hybrid DFT (HSE06) run on SrCaLi2HfSe5 (Cm) finished: volume = 23.6 Å³/atom
DFT (PBEsol) run on GaZnAu4Sc2 (P4/mmm) finished: lowest optical phonon at the zone centre (negative if imaginary) = 17.38 cm⁻¹